formula; symmetry; method; result
Y9Mg4Ir; P63/mmc; r2SCAN; "iridium electric field gradient (V_zz) 40.3 ×10²¹ V/m²; Ir-site field-gradient asymmetry parameter 0.00; absolute value of eQV_zz/h at the iridium nucleus 796 MHz; highest ν_NQR(Ir) 398 MHz"
RhAuSb6; C2/m; r2SCAN+rVV10; "gold electric field gradient (V_zz) 2.10 ×10²¹ V/m²; Au-site field-gradient asymmetry parameter 0.46; absolute value of eQV_zz/h at the gold nucleus 27.8 MHz; highest ν_NQR(Au) 14.4 MHz"
LaIr4Ge6; I-42m; r2SCAN; "iridium electric field gradient (V_zz) 9.52 ×10²¹ V/m²; Ir-site field-gradient asymmetry parameter 0.49"
Sc5Co2Sn; I4/mcm; r2SCAN; "cobalt electric field gradient (V_zz) 3.78 ×10²¹ V/m²; Co-site field-gradient asymmetry parameter 0.62; absolute value of eQV_zz/h at the cobalt nucleus 38.4 MHz; highest ν_NQR(Co) 7.89 MHz; tin electric field gradient (V_zz) 5.67 ×10²¹ V/m²; Sn-site field-gradient asymmetry parameter 0.11"
ZrTiAuN; Cmcm; r2SCAN; "gold electric field gradient (V_zz) 29.2 ×10²¹ V/m²; Au-site field-gradient asymmetry parameter 0.26; absolute value of eQV_zz/h at the gold nucleus 386 MHz; highest ν_NQR(Au) 195 MHz"
Sr4Ag; I4/m; r2SCAN; "strontium electric field gradient (V_zz) 1.83 ×10²¹ V/m²; Sr-site field-gradient asymmetry parameter 0.68; absolute value of eQV_zz/h at the strontium nucleus 13.5 MHz; highest ν_NQR(Sr) 2.17 MHz; silver electric field gradient (V_zz) 0.55 ×10²¹ V/m²; Ag-site field-gradient asymmetry parameter 0.00"
RhPt2Zn4; I4/mmm; r2SCAN; "platinum electric field gradient (V_zz) -21.9 ×10²¹ V/m²; Pt-site field-gradient asymmetry parameter 0.67"
PbSb2Te4; R-3m; r2SCAN+rVV10; "antimony electric field gradient (V_zz) -0.46 ×10²¹ V/m²; Sb-site field-gradient asymmetry parameter 0.00; absolute value of eQV_zz/h at the antimony nucleus 6.01 MHz; highest ν_NQR(Sb) 1.80 MHz"
NaAgIrF6; P-31c; r2SCAN; "iridium electric field gradient (V_zz) -41.2 ×10²¹ V/m²; Ir-site field-gradient asymmetry parameter 0.04; absolute value of eQV_zz/h at the iridium nucleus 813 MHz; highest ν_NQR(Ir) 406 MHz"
Rb4CaCe3S8; R-3m; r2SCAN+rVV10; "calcium electric field gradient (V_zz) 1.07 ×10²¹ V/m²; Ca-site field-gradient asymmetry parameter 0.00; absolute value of eQV_zz/h at the calcium nucleus 1.05 MHz; highest ν_NQR(Ca) 0.225 MHz"
Hf3Au2Al4; C2/m; r2SCAN; "gold electric field gradient (V_zz) 9.72 ×10²¹ V/m²; Au-site field-gradient asymmetry parameter 0.10; absolute value of eQV_zz/h at the gold nucleus 129 MHz; highest ν_NQR(Au) 64.4 MHz"
HgC2NH2I2; P-1; r2SCAN+rVV10; "mercury electric field gradient (V_zz) -42.7 ×10²¹ V/m²; Hg-site field-gradient asymmetry parameter 0.68; absolute value of eQV_zz/h at the mercury nucleus 399 MHz; highest ν_NQR(Hg) 215 MHz"
SrLaAu; Cmcm; r2SCAN; lanthanum electric field gradient (V_zz) 12.0 ×10²¹ V/m²
Ti2NiPtCu2Al2; P-4m2; r2SCAN; "platinum electric field gradient (V_zz) -2.15 ×10²¹ V/m²; Pt-site field-gradient asymmetry parameter 0.00; Al-site field-gradient asymmetry parameter 0.13"
AgAuZn4; C2/m; r2SCAN; "gold electric field gradient (V_zz) 8.98 ×10²¹ V/m²; Au-site field-gradient asymmetry parameter 0.30; absolute value of eQV_zz/h at the gold nucleus 119 MHz; highest ν_NQR(Au) 60.3 MHz"
SrPtCd; Pnma; r2SCAN; "platinum electric field gradient (V_zz) -14.8 ×10²¹ V/m²; Pt-site field-gradient asymmetry parameter 0.94"